SrMg (Pm$\bar{3}$m, no. 221), (110) slab, t$_{film}$ = 11.8 Å
functional: DFT (PBE)
density of states within about 0.2 eV of the Fermi level: 1.031 states/eV per atom

Ni2GeSi (Pmm2), (110) surface, 11.4 Å film
functional: PW91
density of states within about 0.2 eV of the Fermi level: 0.256 states/eV per atom

copper monoxide (CuO) (P4$_{2}$/mmc, no. 131), (101) slab, t$_{film}$ = 7.6 Å
functional: DFT (PBE)
density of states within about 0.2 eV of the Fermi level: 0.696 states/eV per atom

Sc2Al (P63/mmc), (10-10) surface, 12.7 Å film
functional: DFT (PBE)
density of states within about 0.2 eV of the Fermi level: 1.015 states/eV per atom

monoclinic molybdenum(IV) telluride, ultrathin sheet, 2-layer stack
functional: DFT (PBE)
remark: doubtful
density of states within about 0.2 eV of the Fermi level: 0.290 states/eV per atom

SnMgTiTe4 (R3m), sheet, 2 layers
functional: DFT (LDA)
density of states within about 0.2 eV of the Fermi level: 0.549 states/eV per atom
spin polarisation near the Fermi level: 52.58 %
largest spin moment on one atom: 0.557 μB

sodium zinc antimonide (NaZnSb) (P4/nmm, no. 129), (100) slab, t$_{film}$ = 11.0 Å
functional: DFT (PBEsol)
density of states within about 0.2 eV of the Fermi level: 0.078 states/eV per atom

nickel monoaluminide (NiAl) (R$\bar{3}$m, no. 166), (11$\bar{2}$0) slab, t$_{film}$ = 6.8 Å
functional: DFT (PBE)
density of states within about 0.2 eV of the Fermi level: 0.671 states/eV per atom